Computed values

Within rev-vdW-DF2//r2SCAN+rVV10, HfCl4 adsorbed on a full inhibitor layer of octylphosphonic acid (bound by OctPO3H2 + OH* → PC8H17O3* + H* + H2O; 5.0 per nm²) on amorphous HfO₂ with 6.7×10¹⁴ OH/cm² (1.19 nm² supercell) (remark: not checked against measurements; one patch of a glass that a learned potential made; the reference layer relaxed to a lower form) is found to have an adsorption energy of the intact molecule, negative when bound of -0.32 eV.